First-principles data

- SrMgAg2Si2 (P-3m1): PET-OMat-S (machine-learned potential) lowest q = 0 optical phonon frequency ν_opt (minus sign if imaginary) 65.27 cm-1
- In₂AlGaSe₆ (P1, No. 1): r2SCAN meta-GGA lowest q = 0 optical phonon frequency ν_opt (minus sign if imaginary) 43.46 cm-1, relative permittivity ε_r (electronic contribution, averaged over directions) 6.531, orientationally averaged refractive index in the long-wavelength limit 2.555
- Pb₄MgS₅ (R3̄m, No. 166), fixed Pb₄CdS₅ cell: PET-MAD-S 1.6 (machine-learned potential) lowest q = 0 optical phonon frequency ν_opt (minus sign if imaginary) 30.57 cm-1
- Mn2CoIn (F-43m), -1.5% biaxial strain in the (111) plane: DFT (PBEsol) (remark: not the ground state) lowest q = 0 optical phonon frequency ν_opt (minus sign if imaginary) 153.4 cm-1
- ZrRhNiCu (Pmmm, No. 47): PET-OMAD-S (machine-learned potential) lowest q = 0 optical phonon frequency ν_opt (minus sign if imaginary) 144.9 cm-1
- TaN (P-62m), +0.8% biaxial strain in the (0001) plane: PET-OMat-S (machine-learned potential) lowest q = 0 optical phonon frequency ν_opt (minus sign if imaginary) 153.6 cm-1
- KRbCdZn₂Se₄ (Cm, No. 8): DFT (PBEsol) lowest q = 0 optical phonon frequency ν_opt (minus sign if imaginary) 31.74 cm-1, relative permittivity ε_r (electronic contribution, averaged over directions) 5.822, orientationally averaged refractive index in the long-wavelength limit 2.413
- BaO3 (Aea2), at 2.5 GPa: HSE06 hybrid DFT lowest q = 0 optical phonon frequency ν_opt (minus sign if imaginary) 46.85 cm-1